| compound | symmetry | case | method | remark | result |
|---|---|---|---|---|---|
| orthorhombic Ni5Ge (100) surface | Cmmm | 3.5 Å film | HSE06 hybrid DFT | doubtful | WF 4.55 eV |
| tetragonal ZnZr4Hf (110) surface | P4/mmm | 8.9 Å film | PET-OMat-S (machine-learned potential) | - | specific surface energy 1.46 J/m² |
| monoclinic BiIn3Se (100) surface | P2_1/m | 19.5 Å film | r2SCAN meta-GGA | doubtful: it includes the strain energy of another functional's geometry | specific surface energy 0.45 J/m² |
| thortveitite-type Sc2Ge2O7 | - | germanium-site selenium, 1 in 8 | DFT-LDA | doubtful: it includes the strain energy of another functional's geometry | ΔE_sub 3.88 eV |
| LaRuIrP2 | P4/nmm | (100) surface, 8.4 Å film | SOGGA | doubtful: it includes the strain energy of another functional's geometry | specific surface energy 1.74 J/m² |
| hexagonal PdMg3 | P6_3cm | neutral palladium on the magnesium site (site 4 of 4), 24-atom cell, Pd-rich | GGA-PBEsol | - | formation enthalpy -1.04 eV |
| PdHg | P213 | - | r2SCAN+D3(BJ)-ATM+SOC | - | mean density of states in a window of roughly ±0.2 eV centred on EF 0.385 states/eV per atom |
| La3ScO6 | Amm2 | - | HSE06 hybrid DFT | - | unit-cell parameter a 3.892 angstrom; unit cell dimension b 9.420 angstrom; cell length c 8.515 angstrom; crystal density 5.933 g/cm3; mean nearest-neighbour (NN) spacing 2.245 angstrom; minimum distance between any two atoms 1.989 angstrom |
| tetragonal NbNiGe2 | P4/nmm | neutral vacancy on the germanium sublattice (4-fold site), 32-atom cell | HSE06 hybrid DFT | - | mean density of states in a window of roughly ±0.4 eV centred on EF 0.348 states/eV per atom; spin polarization near EF -10.99 %; largest single-site spin moment (m_max) 0.575 Bohr magnetons |
| orthorhombic AlCuCa (100) surface | Pnma | 14.0 Å film | r2SCAN+D3(BJ)-ATM | - | specific surface energy 1.30 J/m² |
| hexagonal GdCsS2 | P6_3/mmc | - | BEEF-vdW | - | largest single-site spin moment (m_max) 6.748 Bohr magnetons |
| tetragonal Cu3Pt4W | I4/mmm | - | DFT-LDA | doubtful: it includes the strain energy of another functional's geometry | ΔEf -0.16 eV atom⁻¹ |
| tetragonal Ag2PO4 | I4/mmm | neutral vacancy on the oxygen sublattice, 28-atom cell, from the pure elements | HSE06 hybrid DFT | doubtful: it includes the strain energy of another functional's geometry | formation enthalpy 0.86 eV |
| monoclinic W3TaSSe7 | Cm | neutral vacancy on the selenium sublattice (site 3 of 7), 24-atom cell, from the pure elements | PET-OMAD-S (machine-learned potential) | doubtful: it includes the strain energy of another functional's geometry | formation enthalpy 3.01 eV |
| monoclinic BiCdTl3 | P2_1/m | - | r2SCAN meta-GGA | - | calculated energy gap 0.00 eV |
| ZnCr2GeO6 | R3 | - | r2SCAN+rVV10 | - | largest single-site spin moment (m_max) 2.606 Bohr magnetons |